Computed values

When TiGeSiO6 (P2) is calculated with DFT-LDA, the computed Eg is 4.2 eV.

When the potassium zinc phosphide KZnP (P63/mmc) is calculated with PBE+D4, the computed Eg is 0.9 eV.

We ran DFT (PBEsol) on the sodium lanthanum titanium oxide NaLaTi2O6 (I-42m) (biaxial ε∥ = -1.2%, (100) plane) and found that its computed Eg is 2.0 eV.

We ran HSE06+D3(BJ) on Zn6SSe5 (P3m1) and found that its computed Eg is 2.4 eV.